compound, space group, case, method, remark, result
Si, -, "interstitial N, uncharged, spin moment 1 μB per defect, 1e20 defects per cm³", PBEsol (partly with r2SCAN force constants) + T-matrix and Boltzmann transport, "the same calculation in r2SCAN missed its lab check; leaves out scattering by the defect's spin or reorientation; from a small supercell, whose images affect the defect strongly", reduction of the lattice thermal conductivity at 300 K 43 %; added thermal resistivity at 300 K 5.8 m K/kW
one Ir atom on free-standing monolayer 1H-MoTe2 with one Mo vacancy, -, -, HSE06+rVV10 on r2SCAN+rVV10 geometries, not checked against measurements; leaving the opening costs more, barrier to pass through the sheet from its deepest site 5.27 eV
otherwise H-covered diamond(111), -, "reaction CH3* → CH3(g) (desorption of a radical) at a surface C atom, a neighbouring C bears H, 0.88 nm² cell", ωB97M-V//r2SCAN+rVV10, not checked against measurements, desorption energy 3.93 eV
"Pca2₁ HfO₂ with 3.12% Mg on cation sites, compensated by vacancies on 1.56% of O sites", -, "(111) thin film, in-plane biaxial strain +1%, one Hf₃₁MgO₆₃ quasirandom supercell, homogeneous ferroelectric switching along the Pbcm path in which O²⁻ penetrates the cation planes", r2SCAN+rVV10, this method missed its lab check; real films switch at far lower fields, intrinsic coercive field from the path's steepest slope (forward) 18.7 MV/cm; intrinsic coercive field from the path's steepest slope (backward) 17.3 MV/cm
Si-rich a-SiN:H with 13 at.% H (Si₅₂N₅₆H₁₆ model), -, "reaction Si-H + HF → Si-F + H2 of one molecule with one Si-H bond, for one typical Si–H bond of length 1.47 Å, with Si bound to 1 H and 3 N and the departing H bound to 1 Si", transition-state theory on r2SCAN+rVV10, not checked against measurements; the glass is a bond-switching model; no tunnelling or back reaction, "log10 of the prefactor in s⁻¹ (including the zero-point term, 900 °C) 13.1"
isolated Rh adatom on Rh(111) with 0.25 ML of Mn substituted into the surface layer, -, -, RPBE, not checked against measurements; the added element's arrangement is assumed, hopping diffusion barrier in the easiest direction 0.074 eV
InGaZnO₄ (R3m) containing 3.1×10²¹ cm⁻³ of Ge_In defects (25% of In sites), -, "non-SOC calculation, crystal with distinct Ga and Zn layers, ordered array of charge-neutral dopants, undoped lattice constants from r2SCAN", HSE06 on r2SCAN geometries, this method missed its lab check, rise of the absorption edge (undoped host with as many electrons in rigid bands) 2.012 eV; optical effective mass (undoped host with as many electrons in rigid bands) 0.637 m_e; unscreened plasma energy (undoped host with as many electrons in rigid bands) 2.58 eV
pseudomorphic Os film on Au(100), -, 3 monolayers, r2SCAN+rVV10, -, work function 5.17 eV; shortest distance from the first layer to substrate Au 2.84 Å; Bader charge per atom of the first layer 0.10 e; magnitude of the top layer's Hirshfeld spin moment per atom 0.87 μB; top layer's d-band centre relative to the Fermi level -1.31 eV
C on In's site in free-standing monolayer InSe, -, -, r2SCAN+rVV10, "a lower bound, as the guest's own compounds aren't counted; not checked against measurements", "formation energy when neutral (In-rich, with C from graphite) 5.17 eV; formation energy when neutral (Se-rich, with C from graphite) 3.97 eV"
quartz (O₂Si), "P3₂21, trigonal", "defect pair of a substitutional B impurity at the Si site and interstitial Cu, charge +1, spin 1/2, about C1 symmetry, nucleus: Si with 4 O at 1.60 to 1.66 Å, 3.4 Å from the atom with the most spin", PBEsol on HSE06 geometries, the isotropic part lacks core polarization, isotropic ²⁹Si hyperfine coupling a -7.81 MHz; axial ²⁹Si hyperfine coupling b (A∥ = a + 2b) -1.17 MHz
HI on an initially clean (110) surface of RuAl, -, "intact molecule, surface coverage 1.00 nm^-2", r2SCAN+rVV10, "this method missed its lab check; at best metastable, as a reacted form is lower in r2SCAN+rVV10", adsorption energy (negative if bound) -0.92 eV
HfZrO4, Pc, "vacancy of O, polar orthorhombic phase, Hf and Zr in alternate (001) planes, charge -2, on the O site with 2 Hf at 2.13 to 2.25 Å and 2 Zr at 2.13 to 2.26 Å, atom: Hf with 6 O at 2.06 to 2.25 Å, 2.1 Å from the defect", PBEsol ΔSCF on r2SCAN geometries, "such values missed their lab check, which had only other elements; the frozen core may make Hf's shifts 10 to 20% too large", core-level Hf 4f binding-energy shift (relative to the perfect crystal) -1.61 eV
one added water molecule (whole or as two hydroxyls) in amorphous In-Zn oxide (In:Zn = 5:1), -, "mean over sites beside voids, Fermi level at the conduction band minimum, against water vapour", HISS, "a learned potential made the glass; not checked against measurements, and a related check on crystals missed; without dispersion", "formation energy (charge 0, as two hydroxyls) -1.42 eV; formation energy (charge 0, as a whole molecule) -0.57 eV"
unpassivated Pt(111) surface, -, "reaction Cl* + SiMe3* → SiMe3Cl (ligand's removal by a reducing agent's fragment; following SiMe3Cl → SiMe3* + Cl*; the grafted Si is bonded to one Pt of the surface), 1.07 nm² surface cell", transition-state theory on rev-vdW-DF2//r2SCAN+rVV10, not checked against measurements; its electronic state is in doubt, log10 of the rate constant of crossing the barrier in s⁻¹ (100 °C) -4.4; log10 of the rate constant of crossing the barrier in s⁻¹ (200 °C) -0.8; log10 of the rate constant of crossing the barrier in s⁻¹ (300 °C) 1.6; log10 of the rate constant of crossing the barrier in s⁻¹ (400 °C) 3.2
(2×1)-reconstructed Si₀.₅Ge₀.₅(100) surface with each dimer atom capped by a single hydrogen atom, -, "reaction Si-H* + SiMe3(NMe2) → Si-SiMe3* + HNMe2 (ligand exchange on a hydrogen-ended surface), 1.22 nm² surface cell", ωB97M-V//r2SCAN+rVV10 with a CCSD(T) cluster correction, not checked against measurements; one random arrangement of the alloy, "activation barrier (from the adsorbed state) 1.23 eV; transition-state energy (relative to the separated reactants) 0.72 eV; reverse barrier (from the adsorbed products) 1.02 eV; overall barrier (largest rise from any state to a later one, desorption included) 1.23 eV"
dissociative electron capture by ZrCl₃(OCH₂CF₃) in the gas phase giving ZrCl₃ + OCH₂CF₃⁻, -, -, r2SCAN-D4//ωB97X-D3(BJ), not checked against measurements, thermochemical threshold energy at 0 K 2.47 eV